DFT results

Crystal	Symmetry	System	Method	Remark	Electron effective mass m* [m_0]
Y2GeSiO7	Cm, No. 8	-	DFT-PBEsol	-	0.47
Cu2MnTiS4	I-42m	-	DFT-PBE	not the ground state; doubtful	0.82
Y2InGaS6	P-6m2, No. 187	-	mBJ	-	0.28
MoS2	-	2D form, +3% biaxial strain in its plane	non-SCC DFTB+LJ (tight binding)	-	0.56